PBEsol on rescaled r2SCAN geometries gives the W-N pair (W on Al's site and interstitial N) in Al (Fm-3m) (108-site supercell, 3.50 Å apart, sharing 2 host neighbours, N beside 4 Al) (remark: not checked against measurements; takes r2SCAN's k-mesh correction, which is too large for this functional; the interaction reaches far, so further shells and periodic images may matter; may not be converged with the k-mesh) a binding energy E$_b$ (positive values indicate an attractive interaction) of -0.064 eV.

RPBE on rescaled r2SCAN geometries predicts that the Cl-O pair (Cl on Cu's site and interstitial O) in copper (Fm$\bar{3}$m, cubic) (supercell: 108 sites, separation: 3.02 Å, shared host neighbors: none, Cu neighbors of O: 6) (remark: not checked against measurements) has a binding energy E$_b$ (positive values indicate an attractive interaction) of 0.376 eV.

HSE06+rVV10 on r2SCAN+rVV10 geometries gives single Mo atom on freestanding graphene with a divacancy whose 4 edge carbons each bind a single H (remark: the same calculation in r2SCAN+rVV10 missed its lab check; a lower state that displaces an atom of the sheet isn't counted) an E$_b$ at the lowest-energy site, relative to the free atom (positive = bound) of 1.60 eV and an energy at the most stable site relative to an adatom on the pristine sheet of -1.34 eV.

RPBE on r2SCAN+rVV10 geometries predicts that a single Ni atom on freestanding monolayer h-BN with a single B vacancy whose 3 rim atoms are exchanged for O (remark: the same calculation in r2SCAN+rVV10 missed its lab check) has an E$_b$ at the lowest-energy site, relative to the free atom (positive = bound) of -0.09 eV and an energy at the most stable site relative to an adatom on the pristine sheet of 0.52 eV.

r2SCAN+rVV10 predicts that one Ga adatom on freestanding monolayer h-BN with a ring vacancy of six atoms whose 6 edge atoms each bear one H (remark: this method missed its lab check) has an E$_b$ at the lowest-energy site, relative to the free atom (positive = bound) of 0.62 eV, an energy at the top of the pass-through barrier, relative to the atom far from the sheet of 0.41 eV, an energy relative to bulk Ga at its deepest site of 2.41 eV, a formation energy of the pass-through transition state, referenced to bulk Ga of 3.44 eV, an energy at the most stable site relative to an adatom on the pristine sheet of -0.29 eV and a transition-state energy for passing through the sheet, relative to an adatom on the pristine sheet of 0.73 eV.

rev-vdW-DF2 predicts that one Ta atom on substrate-free monolayer 1H-TaS$_2$ with an isolated O_S point defect in the top S sublayer (remark: the same calculation in r2SCAN+rVV10 missed its lab check) has an E$_b$ at the lowest-energy site, relative to the free atom (positive = bound) of 7.90 eV, an energy at the top of the pass-through barrier, relative to the atom far from the sheet of -5.20 eV, an energy relative to bulk Ta at its deepest site of 0.36 eV, a formation energy of the pass-through transition state, referenced to bulk Ta of 3.05 eV, an energy at the most stable site relative to an adatom on the pristine sheet of -0.56 eV and a transition-state energy for passing through the sheet, relative to an adatom on the pristine sheet of 2.13 eV.

RPBE on r2SCAN+rVV10 geometries gives one Al atom on free-standing pristine monolayer 1H-MoS$_2$, at 6% biaxial tension (remark: the same calculation in r2SCAN+rVV10 missed its lab check) an E$_b$ at the lowest-energy site, relative to the free atom (positive = bound) of 1.82 eV and an energy at the top of the pass-through barrier, relative to the atom far from the sheet of -0.08 eV.

r2SCAN+rVV10 gives one Ca atom on a freestanding ML h-BN membrane with a double-vacancy (DV) defect (remark: this method missed its lab check) an E$_b$ at the lowest-energy site, relative to the free atom (positive = bound) of 6.83 eV, an energy at the top of the pass-through barrier, relative to the atom far from the sheet of -4.58 eV, an energy relative to bulk Ca at its deepest site of -4.60 eV, a formation energy of the pass-through transition state, referenced to bulk Ca of -2.34 eV, an energy at the most stable site relative to an adatom on the pristine sheet of -6.64 eV and a transition-state energy for passing through the sheet, relative to an adatom on the pristine sheet of -4.39 eV.

rev-vdW-DF2 on r2SCAN+rVV10 geometries predicts that single Pt atom on freestanding pristine monolayer 1T-TiS$_2$ (remark: the same calculation in r2SCAN+rVV10 missed its lab check) has an E$_b$ at the lowest-energy site, relative to the free atom (positive = bound) of 4.66 eV and an energy at the top of the pass-through barrier, relative to the atom far from the sheet of -2.84 eV.

HSE06+rVV10 on r2SCAN+rVV10 geometries predicts that single Ga atom on freestanding pristine monolayer 1T-TiS$_2$ (remark: the same calculation in r2SCAN+rVV10 missed its lab check) has an E$_b$ at the lowest-energy site, relative to the free atom (positive = bound) of 2.81 eV and an energy at the top of the pass-through barrier, relative to the atom far from the sheet of 0.39 eV.

rev-vdW-DF2 on r2SCAN+rVV10 geometries gives Li single atom on suspended monolayer h-BN with a single V_B defect (remark: the same calculation in r2SCAN+rVV10 missed its lab check) an E$_b$ at the lowest-energy site, relative to the free atom (positive = bound) of 5.23 eV, an energy at the top of the pass-through barrier, relative to the atom far from the sheet of -3.72 eV, an energy at the most stable site relative to an adatom on the pristine sheet of -5.05 eV and a transition-state energy for passing through the sheet, relative to an adatom on the pristine sheet of -3.54 eV.

rev-vdW-DF2 on r2SCAN+rVV10 geometries gives a single K adatom on free-standing graphene containing a reconstructed V2(555-777) divacancy (remark: the same calculation in r2SCAN+rVV10 missed its lab check) an E$_b$ at the lowest-energy site, relative to the free atom (positive = bound) of 2.37 eV, an energy at the top of the pass-through barrier, relative to the atom far from the sheet of 9.52 eV, an energy at the most stable site relative to an adatom on the pristine sheet of -1.12 eV and a transition-state energy for passing through the sheet, relative to an adatom on the pristine sheet of 10.76 eV.

HSE06+rVV10 on r2SCAN+rVV10 geometries gives one V atom on unsupported perfect graphene (remark: the same calculation in r2SCAN+rVV10 missed its lab check) an E$_b$ at the lowest-energy site, relative to the free atom (positive = bound) of 0.76 eV and an energy at the top of the pass-through barrier, relative to the atom far from the sheet of 6.55 eV.

HSE06+rVV10 on r2SCAN+rVV10 geometries predicts that one Co atom on a free-standing trigonal-prismatic (1H) WS$_2$ monolayer lacking one S atom in the upper face and the S atom directly beneath it (remark: the same calculation in r2SCAN+rVV10 missed its lab check) has an E$_b$ at the lowest-energy site, relative to the free atom (positive = bound) of 2.83 eV, an energy at the top of the pass-through barrier, relative to the atom far from the sheet of 0.30 eV, an energy at the most stable site relative to an adatom on the pristine sheet of -1.69 eV and a transition-state energy for passing through the sheet, relative to an adatom on the pristine sheet of 1.44 eV.

rev-vdW-DF2 on r2SCAN+rVV10 geometries gives one In atom on substrate-free monolayer 1H-MoSe$_2$ with an isolated O_Se point defect in the top Se sublayer (remark: the same calculation in r2SCAN+rVV10 missed its lab check) an E$_b$ at the lowest-energy site, relative to the free atom (positive = bound) of 1.58 eV, an energy at the top of the pass-through barrier, relative to the atom far from the sheet of 3.75 eV, an energy at the most stable site relative to an adatom on the pristine sheet of -0.52 eV and a transition-state energy for passing through the sheet, relative to an adatom on the pristine sheet of 4.82 eV.

r2SCAN+rVV10 predicts that one Fe atom on free-standing monolayer 1T-PtSe2 with one Pt vacancy (remark: this method missed its lab check; may not be converged; the atom pulls one of the sheet's from its place; a much deeper state that heals the lattice may be missing) has an E$_b$ at the lowest-energy site, relative to the free atom (positive = bound) of 7.63 eV, an energy relative to bulk Fe at its deepest site of -2.74 eV and an energy at the most stable site relative to an adatom on the pristine sheet of -5.46 eV.

RPBE on r2SCAN+rVV10 geometries gives one Ti atom on free-standing monolayer h-BN with a four-atom hole (one N and its three neighbours) whose 6 rim atoms are replaced by O (remark: the same calculation in r2SCAN+rVV10 missed its lab check) an E$_b$ at the lowest-energy site, relative to the free atom (positive = bound) of 0.63 eV, an energy at the top of the pass-through barrier, relative to the atom far from the sheet of -0.36 eV, an energy at the most stable site relative to an adatom on the pristine sheet of -0.26 eV and a transition-state energy for passing through the sheet, relative to an adatom on the pristine sheet of 0.01 eV.

HSE06+rVV10 on r2SCAN+rVV10 geometries predicts that one Mn atom on free-standing monolayer 1T-HfSe2 with one Se vacancy in the upper face (remark: the same calculation in r2SCAN+rVV10 missed its lab check) has an E$_b$ at the lowest-energy site, relative to the free atom (positive = bound) of 2.29 eV, an energy at the top of the pass-through barrier, relative to the atom far from the sheet of -0.61 eV, an energy at the most stable site relative to an adatom on the pristine sheet of -0.62 eV and a transition-state energy for passing through the sheet, relative to an adatom on the pristine sheet of 1.06 eV.

rev-vdW-DF2 on r2SCAN+rVV10 geometries gives one In atom on free-standing monolayer h-BN with a single B vacancy, at 2% biaxial tension (remark: the same calculation in r2SCAN+rVV10 missed its lab check) an E$_b$ at the lowest-energy site, relative to the free atom (positive = bound) of 5.83 eV and an energy at the top of the pass-through barrier, relative to the atom far from the sheet of -4.99 eV.

RPBE on r2SCAN+rVV10 geometries gives lone lithium atom on a free-standing one-layer 1H-MoS$_2$ membrane with a top-side S vacancy dimer (remark: the same calculation in r2SCAN+rVV10 missed its lab check) an E$_b$ at the lowest-energy site, relative to the free atom (positive = bound) of 2.38 eV, an energy at the top of the pass-through barrier, relative to the atom far from the sheet of 2.11 eV, an energy at the most stable site relative to an adatom on the pristine sheet of -0.97 eV and a transition-state energy for passing through the sheet, relative to an adatom on the pristine sheet of 3.52 eV.

HSE06+rVV10 on r2SCAN+rVV10 geometries gives one Hf atom on free-standing graphene with a four-atom hole (one C and its three neighbours) (remark: the same calculation in r2SCAN+rVV10 missed its lab check) an E$_b$ at the lowest-energy site, relative to the free atom (positive = bound) of 7.38 eV, an energy at the top of the pass-through barrier, relative to the atom far from the sheet of -7.12 eV, an energy at the most stable site relative to an adatom on the pristine sheet of -5.75 eV and a transition-state energy for passing through the sheet, relative to an adatom on the pristine sheet of -5.49 eV.

RPBE on rev-vdW-DF2 geometries gives Na adatom on a free-standing 1H-NbS$_2$ monolayer containing a single top-layer S vacancy (remark: the same calculation in r2SCAN+rVV10 missed its lab check; a site away from the opening is lower) an E$_b$ at the lowest-energy site, relative to the free atom (positive = bound) of 2.51 eV and an energy at the most stable site relative to an adatom on the pristine sheet of 0.35 eV.

RPBE on r2SCAN+rVV10 geometries gives one Na atom on free-standing pristine graphene (remark: the same calculation in r2SCAN+rVV10 missed its lab check; may not be converged) an E$_b$ at the lowest-energy site, relative to the free atom (positive = bound) of 0.44 eV and an energy at the top of the pass-through barrier, relative to the atom far from the sheet of 11.83 eV.

HSE06+rVV10 on r2SCAN+rVV10 geometries predicts that isolated Bi atom on free-standing monolayer h-BN with a tetravacancy (one N and its 3 neighbours removed) whose 6 rim sites are occupied by O (remark: the same calculation in r2SCAN+rVV10 missed its lab check) has an E$_b$ at the lowest-energy site, relative to the free atom (positive = bound) of 0.23 eV, an energy at the top of the pass-through barrier, relative to the atom far from the sheet of 2.22 eV, an energy at the most stable site relative to an adatom on the pristine sheet of -0.04 eV and a transition-state energy for passing through the sheet, relative to an adatom on the pristine sheet of 2.40 eV.